First-principles data

W-Ni-Rh-Pt compound WNiRhPt3 (Cmcm)
functional: DFT (r2SCAN)
resistivity × MFP, worst axis: 27.1 ×10⁻¹⁶ Ω m²